Computed values

r2SCAN gives the (001) surface of ordered K0.5Na0.5BaB6Se (space group I-4m2, no. 119) a surface energy per unit area of 0.43 J/m^2.
r2SCAN+rVV10 gives the (114) surface of Tl3ZnCl5 (space group I4/mcm) (remark: perhaps lowered by a distortion) a surface energy per unit area of 0.32 J/m^2.
r2SCAN predicts that the (10-14) surface of ScTi2VO6 (space group R3, no. 146) has a surface energy per unit area of 1.45 J/m^2.
r2SCAN+rVV10 gives the (100) surface of CsLa27As26 (space group Pm-3m, no. 221) a surface energy per unit area of 1.01 J/m^2.
PBEsol predicts that the (001) surface of LuAuAl2 (space group P4/mmm, no. 123) (remark: perhaps lowered by a distortion) has a surface energy per unit area of 1.42 J/m^2.
r2SCAN+rVV10 predicts that the (311) surface of Pb7SnTe8 (space group Fm-3m, no. 225) has a surface energy per unit area of 0.43 J/m^2.
r2SCAN gives the (100) surface of Hf2Ta2O9 (space group Ima2, no. 46) (remark: may be polar) a surface energy per unit area of 2.57 J/m^2.
r2SCAN+rVV10 predicts that the (100) surface of Ir7As5Te2Se9 (space group P1, no. 1) (remark: may be polar) has a surface energy per unit area of 1.27 J/m^2.
r2SCAN gives the (111) surface of TiHgGa2 (space group P4/mmm, no. 123) a surface energy per unit area of 0.72 J/m^2.
r2SCAN gives the (120) surface of thallium metavanadate (TlVO3) (space group Pbcm, no. 57) a surface energy per unit area of 0.22 J/m^2.
r2SCAN+rVV10 gives the (001) surface of NaHg2InS4 (space group I-42m, no. 121) a surface energy per unit area of 0.26 J/m^2.
r2SCAN+rVV10 predicts that the (0001) surface of K3Y4Te8 (space group R-3m, no. 166) has a surface energy per unit area of 0.17 J/m^2.